Simulation summary

Q: What does HSE06 hybrid DFT give for oxygen vacancy (V_O) close to the interface between amorphous HfO₂ and amorphous Al₂O₃ (3-coordinated site (all Hf) in amorphous HfO₂, 3.0 Å away from interface 1) (remark: one site in one model; not converged with the cell's size; a lower structure may be missing; this method missed its lab check; includes rebonding)?
A: The configuration-coordinate difference ΔQ between the +2 and 0 charge states is 27.9 amu^½ Å.

Q: What does r2SCAN meta-GGA give for substitutional Nb on the In site (NbIn) in zinc-blende indium phosphide in F4̄3m (M_tot = 0 μ_B at q = +2, M_tot = 1 μ_B at q = +1)?
A: The configuration-coordinate difference ΔQ between the q = +2 and q = +1 equilibrium geometries is 1.37 amu^½ Å and the largest single-atom relaxation between charge states +2 and +1 is 0.05 Å.

Q: What does DD-r²SCAN give for interstitial C in monoclinic ZrO2 in P21/c (net spin 0 μB at charge 0 and 1 μB at charge -1, in a metastable form at charge 0) (remark: one charge is never the lowest (negative U))?
A: The configuration-coordinate difference ΔQ between the q = 0 and q = -1 equilibrium geometries is 2.80 amu^½ Å and the largest single-atom relaxation between charge states 0 and -1 is 0.42 Å.

Task: estimate the DD-r²SCAN result for substitutional Ge on the Al site (GeAl) in B3 aluminum arsenide (M_tot = 0 μ_B at q = +1, M_tot = 1 μ_B at q = 0).
Answer: configuration-coordinate difference ΔQ between the q = +1 and q = 0 equilibrium geometries 1.79 amu^½ Å and largest single-atom relaxation between charge states +1 and 0 0.09 Å

Q: What does DD-r²SCAN give for a Ta interstitial defect (Taᵢ) in β-silicon nitride in P6₃/m (M_tot = 2 μ_B at q = +1, M_tot = 1 μ_B at q = 0)?
A: The configuration-coordinate difference ΔQ between the q = +1 and q = 0 equilibrium geometries is 1.07 amu^½ Å and the largest single-atom relaxation between charge states +1 and 0 is 0.07 Å.

Task: estimate the DD-r²SCAN result for substitutional Mg on the In site complexed with a missing O atom (MgIn–VO) in bixbyite indium oxide in Ia3̄ (In site surrounded by 6 O atoms averaging 2.19 Å away, m_tot(q = +2) = 1 μB, m_tot(q = +1) = 0 μB, q = +1 not in its ground-state configuration).
Answer: configuration-coordinate difference ΔQ between the q = +2 and q = +1 equilibrium geometries 3.08 amu^½ Å and largest single-atom relaxation between charge states +2 and +1 0.30 Å

Task: estimate the r2SCAN meta-GGA result for substitutional N complexed with substitutional Sn (NSi–SnSi) in diamond cubic silicon (M_tot = 0 μ_B at q = +1, M_tot = 1 μ_B at q = 0).
Answer: configuration-coordinate difference ΔQ between the q = +1 and q = 0 equilibrium geometries 2.14 amu^½ Å and largest single-atom relaxation between charge states +1 and 0 0.30 Å

Task: estimate the HSE06 hybrid DFT result for substitutional Hf on the Ga site (HfGa) in cubic gallium phosphide (M_tot = 0 μ_B at q = +1, M_tot = 1 μ_B at q = 0).
Answer: configuration-coordinate difference ΔQ between the q = +1 and q = 0 equilibrium geometries 1.12 amu^½ Å and largest single-atom relaxation between charge states +1 and 0 0.04 Å

Q: What does HSE06 hybrid DFT give for N at the O site near the SiO₂-on-Al₀.₂₅Ga₀.₇₅N polar-face interfaces (within amorphous SiO₂, 2.2 Å from interface 1 (Al₀.₂₅Ga₀.₇₅N (0001), metal face, against SiO₂), 2 Si neighbours at the site) (remark: one site in one model; this method missed its lab check; includes rebonding)?
A: The configuration-coordinate difference ΔQ between the +1 and 0 charge states is 16.8 amu^½ Å.

Q: What does r2SCAN meta-GGA give for substitutional Hg on the Ti site (HgTi) in rutile (titanium dioxide) (net spin moment: 0 μB for charge 0, 1 μB for charge -1, metastable defect configuration for charge 0) (remark: one charge is never the lowest (negative U); depends on the cell's size)?
A: The configuration-coordinate difference ΔQ between the q = 0 and q = -1 equilibrium geometries is 1.42 amu^½ Å and the largest single-atom relaxation between charge states 0 and -1 is 0.13 Å.

Task: estimate the r2SCAN meta-GGA result for substitutional La on the Al site complexed with a missing O atom (LaAl–VO) in α-alumina in R3̄c (M_tot = 1 μ_B at q = +1, M_tot = 0 μ_B at q = 0).
Answer: configuration-coordinate difference ΔQ between the q = +1 and q = 0 equilibrium geometries 2.07 amu^½ Å and largest single-atom relaxation between charge states +1 and 0 0.18 Å

Q: What does HISS give for substitutional Ir on the Sn site (IrSn) in rutile tin dioxide in P4₂/mnm (M_tot = 2 μ_B at q = +1, M_tot = 1 μ_B at q = 0)?
A: The configuration-coordinate difference ΔQ between the q = +1 and q = 0 equilibrium geometries is 1.16 amu^½ Å and the largest single-atom relaxation between charge states +1 and 0 is 0.05 Å.

Task: estimate the HSE06 hybrid DFT result for a missing Ga atom complexed with a H interstitial defect (v_Ga–Hᵢ) in monoclinic gallium oxide (Ga site surrounded by 4 O atoms averaging 1.84 Å away, m_tot(q = -1) = 1 μB, m_tot(q = -2) = 0 μB, q = -2 not in its ground-state configuration).
Answer: configuration-coordinate difference ΔQ between the q = -1 and q = -2 equilibrium geometries 2.44 amu^½ Å and largest single-atom relaxation between charge states -1 and -2 0.17 Å

Q: What does HSE06 hybrid DFT give for Ge on Ga's site next to a vacancy of N in wurtzite GaN in P63mc (net spin 0 μB at charge +2 and 1 μB at charge +1, in a metastable form at charge +1) (remark: the pair isn't bound at some charges)?
A: The configuration-coordinate difference ΔQ between the q = +2 and q = +1 equilibrium geometries is 3.63 amu^½ Å and the largest single-atom relaxation between charge states +2 and +1 is 0.23 Å.

Q: What does HSE06 hybrid DFT give for substitutional P on the C site complexed with substitutional P on the Si site (PC–PSi) in 4H-silicon carbide in P6₃mc (at the h site of C and the k site of Si, spin moment 0 μB in charge state +2 and 1 μB in charge state +1) (remark: one charge is never the lowest (negative U); the pair isn't bound at some charges)?
A: The configuration-coordinate difference ΔQ between the q = +2 and q = +1 equilibrium geometries is 1.42 amu^½ Å and the largest single-atom relaxation between charge states +2 and +1 is 0.21 Å.

Task: estimate the HISS result for substitutional Ti on the Hf site complexed with a H interstitial defect (Ti_Hf–Hᵢ) in monoclinic hafnium oxide in P2₁/c (net spin moment: 0 μB for charge -1, 1 μB for charge -2, metastable defect configuration for charge -1) (remark: one charge is never the lowest (negative U); the pair isn't bound at some charges).
Answer: configuration-coordinate difference ΔQ between the q = -1 and q = -2 equilibrium geometries 1.75 amu^½ Å and largest single-atom relaxation between charge states -1 and -2 0.14 Å

Task: estimate the DD-r²SCAN result for substitutional Mn on the Si site (MnSi) in disilicon dinitride oxide (Si₂N₂O) in Cmc2₁ (M_tot = 2 μ_B at q = +1, M_tot = 3 μ_B at q = 0).
Answer: configuration-coordinate difference ΔQ between the q = +1 and q = 0 equilibrium geometries 1.69 amu^½ Å and largest single-atom relaxation between charge states +1 and 0 0.26 Å

Task: estimate the HSE06 hybrid DFT result for an O vacancy near the interface of amorphous Al2O3 on ZnO(11-20) (5.3 Å into the amorphous Al2O3 from interface 1, at a site bonded to 3 Al) (remark: one site in one model; one charge is only metastable; includes a wider rearrangement of the stack; not converged with the cell's size; a lower structure may be missing; this method missed its lab check; includes rebonding).
Answer: configuration-coordinate difference ΔQ between the +2 and 0 charge states 17.5 amu^½ Å

Q: What does HSE06 hybrid DFT give for interstitial H near the interface of amorphous La2O3 on amorphous SiO2 (4.2 Å into the amorphous SiO2 from interface 1, bonded to 1 O at charge +1, bonded to 1 Si at charge -1) (remark: one site in one model; not converged with the cell's size; its depth differs with its charge; this method missed its lab check; includes rebonding)?
A: The configuration-coordinate difference ΔQ between the +1 and -1 charge states is 18.5 amu^½ Å.

Task: estimate the r2SCAN meta-GGA result for substitutional Hg on the Ti site (HgTi) in antiferrodistortive strontium titanate (net spin moment: 1 μB for charge +1, 0 μB for charge 0, metastable defect configuration for charge +1) (remark: one charge is never the lowest (negative U); depends on the cell's size; may include a distortion of the host itself).
Answer: configuration-coordinate difference ΔQ between the q = +1 and q = 0 equilibrium geometries 6.66 amu^½ Å and largest single-atom relaxation between charge states +1 and 0 0.44 Å

Q: What does HSE06 hybrid DFT give for C on La's site in hexagonal La2O3 in P-3m1 (net spin 1 μB at charge +2 and 0 μB at charge +1) (remark: the same atoms are lower as another defect)?
A: The configuration-coordinate difference ΔQ between the q = +2 and q = +1 equilibrium geometries is 4.02 amu^½ Å and the largest single-atom relaxation between charge states +2 and +1 is 0.27 Å.

Task: estimate the HSE06 hybrid DFT result for an oxygen vacancy close to the interface between amorphous SiO₂ and (010) β-Ga₂O₃ (2.4 Å into the β-Ga₂O₃ layer from interface 1, site with 4 gallium neighbours) (remark: one site in one model; this method missed its lab check; includes rebonding).
Answer: configuration-coordinate difference ΔQ between the +2 and 0 charge states 16.1 amu^½ Å

Task: estimate the HISS result for a missing Si atom complexed with a H interstitial defect (v_Si–Hᵢ) in zinc-blende Si₀.₅Ge₀.₅ (ordered alloy, total magnetic moment 2 μB for q = -1 and 1 μB for q = -2) (remark: the spin is unsure).
Answer: configuration-coordinate difference ΔQ between the q = -1 and q = -2 equilibrium geometries 2.60 amu^½ Å and largest single-atom relaxation between charge states -1 and -2 0.14 Å

Task: estimate the HSE06 hybrid DFT result for a vacancy of Sc in cubic Sc2O3 in Ia-3 (on the Sc site with 6 O neighbours at a mean 2.12 Å, net spin 1 μB at charge +2 and 0 μB at charge +1) (remark: the same atoms are lower as another defect; the spin is unsure; may be a broken-symmetry spin state).
Answer: configuration-coordinate difference ΔQ between the q = +2 and q = +1 equilibrium geometries 2.04 amu^½ Å and largest single-atom relaxation between charge states +2 and +1 0.17 Å

Q: What does HISS give for substitutional C on the O site complexed with substitutional P on the Si site (CO–PSi) in alpha-quartz silica (M_tot = 1 μ_B at q = 0, M_tot = 0 μ_B at q = -1)?
A: The configuration-coordinate difference ΔQ between the q = 0 and q = -1 equilibrium geometries is 1.86 amu^½ Å and the largest single-atom relaxation between charge states 0 and -1 is 0.17 Å.

Q: What does HSE06 hybrid DFT give for interstitial O near the interface of monoclinic ZrO2(001) on amorphous SiO2 (3.6 Å into the monoclinic ZrO2 from interface 1, bonded to 1 O + 3 Zr at charge +2, bonded to 3 Zr at charge -2) (remark: one site in one model; includes a wider rearrangement of the stack; the defect moves or rebonds away from this site; its depth differs with its charge; this method missed its lab check; includes rebonding)?
A: The configuration-coordinate difference ΔQ between the 0 and -2 charge states is 23.6 amu^½ Å.

Task: estimate the HSE06 hybrid DFT result for substitutional Li on the Zn site complexed with substitutional Li on the Zn site (LiZn–LiZn) in IGZO (InGaZnO₄) in P2/m (no cation disorder, net spin moment per supercell 1 μB in charge state -1 and 0 μB in charge state -2) (remark: the pair isn't bound at some charges).
Answer: configuration-coordinate difference ΔQ between the q = -1 and q = -2 equilibrium geometries 4.68 amu^½ Å and largest single-atom relaxation between charge states -1 and -2 0.35 Å

Q: What does HSE06 hybrid DFT give for substitutional Ta on the Hf site complexed with a H interstitial defect (Ta_Hf–Hᵢ) in ordered Hf₀.₅Zr₀.₅O₂ in Pc (net spin moment: 0 μB for charge 0, 1 μB for charge -1, metastable defect configuration for charge -1)?
A: The configuration-coordinate difference ΔQ between the q = 0 and q = -1 equilibrium geometries is 1.50 amu^½ Å and the largest single-atom relaxation between charge states 0 and -1 is 0.11 Å.

Task: estimate the DD-r²SCAN result for substitutional S on the N site complexed with a missing Al atom (SN–VAl) in wurtzite aluminum nitride (net spin moment: 2 μB for charge 0, 1 μB for charge -1, metastable defect configuration for charge -1).
Answer: configuration-coordinate difference ΔQ between the q = 0 and q = -1 equilibrium geometries 1.23 amu^½ Å and largest single-atom relaxation between charge states 0 and -1 0.12 Å

Task: estimate the DD-r²SCAN result for substitutional Sc (ScC) in cubic diamond (carbon) (M_tot = 1 μ_B at q = 0, M_tot = 0 μ_B at q = -1).
Answer: configuration-coordinate difference ΔQ between the q = 0 and q = -1 equilibrium geometries 2.56 amu^½ Å and largest single-atom relaxation between charge states 0 and -1 0.34 Å

Task: estimate the HSE06 hybrid DFT result for O_i close to the Si(001)–HfO₂ boundary (depth 0.9 Å into Si measured from interface 2, the lower Si(001) face facing HfO₂, 2 Si bonding partners at charge 0, 2 Si at charge -2) (remark: one site in one model; one charge is only metastable; the defect moves or rebonds away from this site; this method missed its lab check; includes rebonding).
Answer: configuration-coordinate difference ΔQ between the 0 and -2 charge states 7.4 amu^½ Å

Q: What does r2SCAN meta-GGA give for substitutional P complexed with substitutional P (PGe–PGe) in alpha-germanium (M_tot = 0 μ_B at q = +2, M_tot = 1 μ_B at q = +1) (remark: the pair isn't bound at some charges; one charge would lose its carrier to a band)?
A: The configuration-coordinate difference ΔQ between the q = +2 and q = +1 equilibrium geometries is 3.54 amu^½ Å and the largest single-atom relaxation between charge states +2 and +1 is 0.21 Å.